Simulation summary

ordered AlP₀.₂₅As₀.₇₅ (space group P4̄m2), +3% biaxial strain in the (001) plane, other dimensions held by WC → calculated E_g^dir 1.274 eV
YVO4 (space group Cmcm) by HSE12 (remark: doubtful: it includes the strain energy of another functional's geometry) → energy relative to the I41/amd phase 79.66 meV/atom
Cd5ZnS3Se3 (space group R3) by r2SCAN+rVV10+SOC → enthalpy of formation -0.78 eV/atom
LiLa₂CuO₂Te₂ (space group P4̄m2) by MACE-MPA-0 (machine-learned potential) → atomic volume 20.9 Å³ per atom